Computed values

1. Rh in place of one Co atom 3.8 Å below the Si-terminated CoSi2(111) surface: rev-vdW-DF2 (remark: this method missed its lab check on pure metals; the thin clean slab is slightly more stable with its upper planes slid) substitution energy of Rh for Co relative to solid Rh and ferromagnetic bulk Co 0.05 eV